Simulation summary

Formula  Space group  Case  Theory  Remark  Result
ordered ScIn0.8Ga0.2  P4/mmm  -  HSEsol  -  density of states within about 0.2 eV of the Fermi energy 0.548 states/eV per atom
CSi3  Pmmn  -  DFT-PBEsol  -  computed E_gap 0.0 eV
Pd2Au5Ag intermetallic  Pbam  point defect V_Au⁰ (site 2 of 3), 32-atom supercell, elemental reference states  DFT-r2SCAN  -  defect formation enthalpy ΔHf 1.1 eV
Ti2AlO5  Cmcm  (001) surface, 19.3 Å film  DFT-r2SCAN  -  mean nearest-neighbour distance 1.864 Å; geometric slab thickness excluding atomic radii 17.27 Å; shortest interatomic distance d_min 1.719 Å
ordered CdS0.4Se0.6  I-4m2  -  Stillinger-Weber (force field)  -  mean atomic volume 27 Å³/atom
Pt4ZnCd2Al intermetallic  Fmm2  -  DFT-r2SCAN  -  mass density 14.52 g/cm3; mean nearest-neighbour distance 2.748 Å; Zn–neighbour distance averaged over the 12 closest atoms 2.836 Å; Cd–neighbour distance averaged over the 12 closest atoms 2.817 Å
Ni8ZnSi2 (nickel zinc silicide)  Immm  (001) surface, 5.3-Å-thick slab  DFT-r2SCAN  -  E_vac − EF 4.9 eV
FrLuS2 (francium lutetium sulfide)  P6_3/mmc  point defect Ca_Lu, on 1 of 8 sublattice sites  DFT-HSE06  doubtful: the k-mesh, or the interpolation on it, may be too coarse  computed maximum gap around the Fermi energy 2.746 eV; total magnetization of the cell 0.500 μB; maximum local spin moment 0.068 μB